Computed values

[MS0] Co₂Au₅Si (Pbam, orthorhombic): net spin moment = 0.4 μ_B/atom
[PET-OMat-S (machine-learned potential)] Fe₄RhGa₅ (P4/mmm, tetragonal) (remark: without LO-TO splitting): highest-frequency Γ mode without LO–TO splitting = 250 1/cm
[r2SCAN+D3(BJ)] YZnPSe (R3̄m, rhombohedral): formation enthalpy = -1.3 eV atom⁻¹
[MACE-MPA-0 (machine-learned potential)] MnNi5Ga2 (I4/mmm) (remark: not the ground state): lowest optical phonon frequency at Γ (imaginary shown as negative) = 68.49 1/cm
[rVV10] CBr₂Te₄ (Pna2₁, orthorhombic): effective mass of electrons = 0.39 m₀
[r2SCAN] LaPtAlGe (Cmcm, orthorhombic), under uniaxial strain of +1% in the [010] direction: average DOS within approximately ±0.2 eV of the Fermi level = 0.580 states/eV per atom, E(ε) − E(0) = 0.560 meV atom⁻¹, applied uniaxial stress (σ > 0 for tension) = 0.768 GPa
[EAM (force field)] TiW (P4₂/mmc, tetragonal): ΔE vs. Fd3̄m order = -25.42 meV atom⁻¹
[r2SCAN] antifluorite Rb2O (Fm-3m): calculated direct gap E_g,dir = 2.476 eV
[PBEsol] Al2Ti2O7 (C2/c), +0.75% uniaxial strain along [001] (remark: doubtful): harmonic average of the effective mass of holes over crystal directions = 2.560 m₀
[PBEsol] L12 Fe₃Ga, under uniaxial strain of -1% in the [110] direction: average DOS within approximately ±0.2 eV of the Fermi level = 0.490 states/eV per atom, avg. Fermi velocity v_F = 2.788 10⁵ m/s, near-E_F spin polarization = -21.52 %, largest local spin magnetic moment μ_spin = 2.372 μB, E(ε) − E(0) = 0.771 meV atom⁻¹, applied uniaxial stress (σ > 0 for tension) = -1.904 GPa; vs experimental value: unstrained Fe3Ga (Fm-3m): ordered moment = 1.5 μB (for Fe, 298 K, site A)
[rev-vdW-DF2] ordered WS₀.₇₅Se₁.₂₅ (Pm, monoclinic): atomic volume = 20 Å³/atom
[PBEsol] Cu₂FeAlO₄ (P3̄m1, trigonal), biaxial ε_∥ = +3%, (101̄0) plane: net spin moment = 0.1 μ_B/atom
[r2SCAN] B₂Al₅As₄Bi₃ (R3m, rhombohedral), at 4 GPa: (V − V_0)/V_0 = -5.324 %
[HSE06+D3(BJ)] C₁₆H₂₂Br₆F₂P₂Sn (P1̄, triclinic) (remark: doubtful: it includes the strain energy of another functional's geometry): formation enthalpy = -0.3 eV atom⁻¹
[GW (G0W0@HSE06)] Kr (R3̄m, rhombohedral): onset of the high-absorption region (α ≥ 10/μm) = 12.06 eV, R(589 nm) = 2.377 %, RI at 589 nm = 1.365, k at 589 nm = 0.000, RI at 193 nm = 1.410, k at 193 nm = 0.000; vs experimental value: Kr (solid, Fm-3m): refractive index = 1.367 (at 589 nm, 67 K)
[HSE06] PbZnSSe (R3m, rhombohedral), at 2 GPa: calculated direct gap E_g,dir = 1.602 eV
[r2SCAN] SrAs₂Se₃S (P1, triclinic), P1-ordered, unlike-pair fraction 54%: atomic volume = 29 Å³/atom
[PBEsol] SrNi₂SiGe (I4mm, tetragonal): lowest optical phonon frequency at Γ (imaginary shown as negative) = 94.68 1/cm
[PBEsol] PbCd₃Se₂S₂ (P1, triclinic), P1-ordered, unlike-pair fraction 68%: theoretical density = 5.939 g/cc, mean nearest-neighbor separation = 2.575 angstrom, lattice parameter along the a axis = 7.977 angstrom, b lattice parameter = 8.239 angstrom, lattice parameter c = 8.351 angstrom
[r2SCAN] Fe3Mn2Pt4Cu3 (P2/m) (remark: doubtful: it includes the strain energy of another functional's geometry): formation enthalpy = -0.2 eV atom⁻¹
[PET-OMAD-S (machine-learned potential)] Pd₃ZnO₆ (Cmmm, orthorhombic), under uniaxial strain of -1.5% in the [010] direction: atomic volume = 11 Å³/atom
[SCAN] KCdCrBr6 (P312), -1% biaxial strain in the (0001) plane: net spin moment = 0.3 μ_B/atom
[PBEsol+D3] BaSrCa2Se8 (P422): effective mass of electrons = 0.38 m₀
[PBEsol] MgTaPt₆ (P4/mmm, tetragonal): theoretical density = 18.83 g/cc, mean nearest-neighbor separation = 2.757 angstrom, lattice parameter along the a axis = 3.940 angstrom, lattice parameter c = 7.814 angstrom, ⟨d⟩ from the Pt site to its 12 NNs = 2.778 angstrom
[r2SCAN] Ba₄Si₃O₁₀ (I4/mmm, tetragonal) (remark: doubtful): harmonic average of the effective mass of holes over crystal directions = 1.440 m₀
[optB88-vdW] Hf2NbSnS8 (P2/m), -2% uniaxial strain along [001]: calculated VBM–CBM gap = 0.0 eV
[rev-vdW-DF2+SOC] FeCoPb (P63/mmc): net spin moment = 1.2 μ_B/atom
[SevenNet-0 (machine-learned potential)] TiTaMn₄ (P3̄m1, trigonal): G_H = 37.37 GPa, E_VRH = 105.6 GPa, C11 = 260.1 GPa, C12 = 180.3 GPa, C13 = 171.4 GPa, C33 = 252.1 GPa
[r2SCAN] AgCuAlInSe₄ (I4̄, tetragonal): formation enthalpy = -0.6 eV atom⁻¹
[r2SCAN] HfMnSb (P4/nmm, tetragonal): theoretical density = 10.55 g/cc, mean nearest-neighbor separation = 2.646 angstrom, lattice parameter along the a axis = 4.234 angstrom, lattice parameter c = 6.236 angstrom, ⟨d⟩ from the Hf site to its 4 NNs = 2.667 angstrom
[PBEsol+SOC] La₂Pd₃CuAl₄ (P4̄m2, tetragonal) (remark: doubtful): average DOS within approximately ±0.2 eV of the Fermi level = 0.712 states/eV per atom
[PBEsol] Fe₇Cr₆ (R3̄m, rhombohedral), under biaxial strain of +2% in the (0001) plane, other dimensions fixed (remark: doubtful): net spin moment = 0.3 μ_B/atom